DFT results

formula	symmetry	system	method	remark	substitution energy E_sub [eV]
15R-SiC	R3m	Ge substituting for Si (site 5 of 5), 1 in 35	HSE06	doubtful: it includes the strain energy of another functional's geometry	1.37
rhombohedral ScZnGaO4	R3m	P substitutional on O (P(O)) (next to 3 Sc and 1 Zn), 1/16 substitution	r2SCAN	-	7.02
BaAu2P4	Fddd	Pb substituting for P, 1 in 16	PBEsol	-	1.44
hexagonal Ba3ZrRu2O9	P63/mmc	Cr substitutional on Ru (Cr(Ru)), 1/4 substitution	PBEsol	doubtful	-2.91
B2 MnPd	-	Nb substitutional on Pd (Nb(Pd)), 1/16 substitution	r2SCAN	-	2.07
Sc3RuAl3Sn2	P-62m	W substituting for Sc, 1 in 9	OFR2	doubtful: it includes the strain energy of another functional's geometry	3.35
hexagonal HfTa2AlC2	P63/mmc	Ge substitutional on C (Ge(C)), 1/16 substitution	HSE06	-	4.52
orthorhombic In4NPAs2	Pmm2	Sb substitutional on P (Sb(P)), 1/4 substitution	r2SCAN+rVV10	doubtful: it includes the strain energy of another functional's geometry	0.47